Within DFT (PBEsol), Mg3PAs (Pmm2) (remark: doubtful) is found to have an average electron effective mass of 0.36 m0. AlB2-type HfB₂ (P6/mmm, hexagonal) (under uniaxial strain of +3% in the [0001] direction) was studied in DFT (r2SCAN), where its lowest zone-center optical phonon frequency (negative if imaginary) equals 425.0 cm-1. HfZrO₄ (Pmmn, orthorhombic) was studied in DFT (LDA), where its V/N equals 11 Å³/atom. TiSi3O8 (Pmm2) was studied in MACE-MPA-0 (machine-learned potential), where its V/N equals 9 Å³/atom. Hf₄ZrC₂N₃ (Imm2, orthorhombic) ((001) plane strained biaxially by -1%) was studied in TPSS, where its near-Fermi-level density of states (DOS, window half-width ≈ 0.2 eV) equals 0.264 states/eV per atom. Li₃FeN₂ (Ibam, orthorhombic) (under uniaxial strain of -1.2% in the [010] direction) was studied in DFT (PBEsol), where its longest N–neighbour distance in the first coordination sphere equals 2.125 angstrom and its average transverse strain equals 0.091 %. Ga₄Sb₃P (P4̄3m, cubic) was studied in DFT (r2SCAN), where its calculated energy band gap equals 0.2 eV. WReSe₄ (P6̄m2, hexagonal) (P = 2 GPa) was studied in PBE+D3(BJ), where its net magnetization equals 0.0 μB per atom.